At the HSE level, Ge-site Sn (Sn_Ge) in rhombohedral CaGe2P2 in R-3m, rhombohedral (1 in 14) (remark: doubtful: it includes the strain energy of another functional's geometry) shows a ΔE_sub of -0.11 eV.

At the r2SCAN+rVV10 level, Al-site Pb (Pb_Al) in rhombohedral BaPd2Al in R-3m, rhombohedral (1 in 8) shows a ΔE_sub of 0.87 eV.